We ran r2SCAN on the (001) surface of Hf5Ru8In5 (C2/m) and found that its energy of adsorption of CO (r²SCAN meta-GGA) is -0.19 eV.

We ran r2SCAN on the (0001) face of Pd2Ti4N3 (#164) (slab: large) and found that its energy of adsorption of CO (r²SCAN meta-GGA) is -0.90 eV.